formula	space group	case	method	remark	net moment [μB per atom]
NiSb	P63/mmc	on the lattice of NiAs	r²SCAN+rVV10	-	0.00
CoNiAl2	P4/mmm	-	DFT (PBE)	-	0.19
ZrV	Pm-3m	-	DFT (PBE)	-	1.07
CaNiF3	Pm-3m	-	DFT (PBEsol)	-	0.25
RuAlN2	P-4m2	-	DFT (PBEsol)	-	0.14
Ba2RuTaO6	Fm-3m	-	DFT (PBE)	-	0.10
RuRhAgCu	F-43m	-	DFT (PBEsol)	-	0.29
PdTi	P4/mmm	using the PdCd cell parameters	DFT-LDA	doubtful	0.00
Ag3Rh	P-6m2	-	DFT-LDA	doubtful	0.08
Ni3InN	Pm-3m	on the lattice of Ni3CdN	PBE+rVV10L	-	0.00
NbNi3	I4/mmm	using the NbGa3 cell parameters	WC	-	0.00
AgRh	P4/mmm	-	rSCAN	-	0.44
RuAgCu2	I-4m2	-	DFT (PBEsol)	-	0.20
VZrTiN3	I4mm	using the HfZrTiN3 cell parameters	r2SCAN meta-GGA	-	0.35
NiAl (nickel monoaluminide)	P-6m2	using the TiAl cell parameters	DFT (PBE)	-	0.00
TaWTi2	F-43m	-	r2SCAN meta-GGA	doubtful	0.50